1. AsSBr [P-1], at 4 GPa: DFT-LDA calculated E<sub>g</sub> 1.10 eV [observed: AsSBr (phase not stated) at ambient pressure: band gap 2.5 eV (thermal gap from conductivity, conductivity versus temperature)]
2. Co<sub>2</sub>ZrSb<sub>2</sub> [I4/mmm]: HSE06 hybrid DFT calculated E<sub>g</sub> 0.00 eV
3. SnInSb [P6<sub>3</sub>mc], uniaxially strained by -2.4% along [0001]: r2SCAN+D3(BJ) calculated E<sub>g</sub> 0.00 eV
4. SnLaAg [I4/mmm]: HSE06 hybrid DFT calculated E<sub>g</sub> 0.00 eV